DFT-HSE06 gives rhombohedral Ca1 Mn1 O6 Si2 (R$\bar{3}$, no. 148) (-1% uniaxial strain along [11-20]) a theoretical electronic band gap of 3.4 eV.
DFT-r2SCAN gives orthorhombic Cr2 Ir1 (Cmcm, no. 63) (+3.38% shear strain between [100] and [010]) a theoretical electronic band gap of 0.0 eV.
DFT-HSE06 predicts that NaAlS2 (R3m) has a theoretical electronic band gap of 3.4 eV.
DFT-HSE06 gives tetragonal Au3 Ta4 Zn1 Zr4 (I4mm, no. 107) a DOS within ~0.4 eV of E$_{F}$ of 0.672 states/eV per atom.
LAK predicts that hexagonal P3 Ta2 (P$\bar{6}$m2, no. 187) (on the lattice of Mo2P3) has a DOS within ~0.2 eV of E$_{F}$ of 0.577 states/eV per atom.
DFT-PBEsol gives orthorhombic Sb1 Se1 Zr1 (Immm, no. 71) a volume per atom of 23 Å3/atom.
r²SCAN+SOC predicts that triclinic O12 Sc5 W1 Y1 (P1, no. 1) (-2% biaxial strain in the (001) plane) has a theoretical electronic band gap of 3.6 eV.
DFT-r2SCAN predicts that rhombohedral Al1 In2 N5 Sc2 (R$\bar{3}$m, no. 166) (remark: without LO-TO splitting) has a highest phonon wavenumber at q = 0 (without LO–TO splitting) of 683 cm⁻¹.
DFT-HSE06 gives orthorhombic Ag1 K1 Se1 (Cmcm, no. 63) (remark: without LO-TO splitting) a highest phonon wavenumber at q = 0 (without LO–TO splitting) of 241 cm⁻¹.
r²SCANh gives cubic Ca6 Ge2 O1 (Fm$\bar{3}$m, no. 225) (on the lattice of Ca6Sn2O) a theoretical min. direct gap of 1.100 eV.
SOGGA11 gives monoclinic In3 N1 P2 Sc6 (C2/m, no. 12) a formation energy from the elements of -1.1 eV atom⁻¹.
MACE-MPA-0 (machine-learned potential) predicts that orthorhombic Ge2 Ni2 Sr1 (Fmmm, no. 69) has a volume per atom of 18 Å3/atom.
PET-OMAD-S+D3(BJ) (machine-learned potential) predicts that orthorhombic ordered Mg$_{0.5}$Cd$_{0.5}$Se (Pmc2$_{1}$, no. 26) has a lattice thermal conductivity (κ$_{xx}$ + κ$_{yy}$ + κ$_{zz}$)/3 at 300 K of 3.183 W m⁻¹ K⁻¹ and a direction-averaged lattice contribution to the thermal conductivity at 300 K with every element isotopically pure of 3.241 W m⁻¹ K⁻¹.
PET-MAD-S 1.6 (machine-learned potential) predicts that hexagonal ordered Sc$_{2}$In$_{0.5}$Al$_{0.5}$ (P$\bar{6}$m2, no. 187) (+3% shear strain between [0001] and [1-100]) has an elastic strain energy of 2.461 meV/atom and a shear stress of 1.222 GPa.
r²SCAN0 predicts that trigonal Ca3 S5 Se3 Zn5 (P3m1, no. 156) has a theoretical electronic band gap of 3.3 eV.
PBEsol+D3(BJ) predicts that rhombohedral Al3 In4 P7 (R3m, no. 160) has a volume per atom of 23 Å3/atom.